Compound	Space group	Functional	Remark	top zone-centre optical mode [1/cm]
calcium pyroborate	No. 14	r²SCAN	without LO-TO splitting	1470
MgAsS3	C2/m	r²SCAN+rVV10	without LO-TO splitting	432
V2GaO5	No. 15	r²SCAN+U	without LO-TO splitting	888
InNi2La2	No. 127	r²SCAN	without LO-TO splitting	142
K4OBr2	No. 139	r²SCAN+rVV10	without LO-TO splitting	301
Ga2CaBa2As4	No. 12	r²SCAN+rVV10	without LO-TO splitting	259
BiAsSe3	P21/m	r²SCAN+rVV10	has imaginary modes; without LO-TO splitting	263
Mg2TaN3	C2/c	r²SCAN	without LO-TO splitting	813
Ba3S4I2	No. 15	r²SCAN+rVV10	without LO-TO splitting	491
CsGa3	I-4m2	r²SCAN	without LO-TO splitting	248
In3AsTe3	No. 8	r²SCAN+rVV10	without LO-TO splitting	214
AuMgCa4	No. 216	r²SCAN	without LO-TO splitting	211
SrTeSe2	No. 6	r²SCAN+rVV10	without LO-TO splitting	200
FeMgAg2F7 weberite	-	r²SCAN+U	has imaginary modes; without LO-TO splitting	563
RbCu2TaTe4	Ama2	r²SCAN+rVV10	without LO-TO splitting	231
MgCaBaAs2	No. 36	r²SCAN+rVV10	without LO-TO splitting	293
ordered Hg0.25Zn0.75S	No. 31	r²SCAN	without LO-TO splitting	333
Ag4BaTe3	No. 123	r²SCAN+rVV10	without LO-TO splitting	141
pyromorphite (lead chlorophosphate)	-	r²SCAN	has imaginary modes; without LO-TO splitting	1083
Zr2Sb	I4/mmm	r²SCAN	without LO-TO splitting	263
Ca3Fe3SbSi2O14	P321	r²SCAN+U	has imaginary modes; without LO-TO splitting	983
GaHg2AgSe4	No. 121	r²SCAN+rVV10	without LO-TO splitting	239
Ti3ZnLa2O10	No. 119	r²SCAN	without LO-TO splitting	837
Mn3K2Cl8	No. 12	r²SCAN+U+rVV10	without LO-TO splitting	257